Simulation summary

otherwise H-covered Si(110), reaction B2H6(g) → BH3* + BH3(g) (dissociative adsorption) at two bonded surface atoms (bare Si and bare Si), 1.25 nm² cell by HSE06-D3(BJ)//r2SCAN+rVV10 (remark: not checked against measurements) -> pre-reaction adsorption energy, negative when bound -0.42 eV, energy of the separated products relative to the separated reactants 0.26 eV
α-cristobalite SiO2(101) surface with a single-silanol density of 4.9 nm⁻², reaction O-Hf(MeCp)2(OMe)* + H2O → O-Hf(MeCp)2(OH)* + MeOH (co-reactant's ligand exchange; following O-H* + Hf(MeCp)2Me(OMe) → O-Hf(MeCp)2(OMe)* + CH4; the grafted Hf is bonded to one O of the surface), lateral cell area of 1.63 nm² by HSE06-D3(BJ)//r2SCAN+rVV10 (remark: not checked against measurements) -> pre-reaction adsorption energy, negative when bound -0.75 eV, energy of the separated products relative to the separated reactants 0.05 eV, E(separated products, best site found) − E(separated reactants) -0.09 eV, pre-desorption reaction energy, from separated reactants to adsorbed products -0.03 eV, energy required to desorb the gaseous product 0.08 eV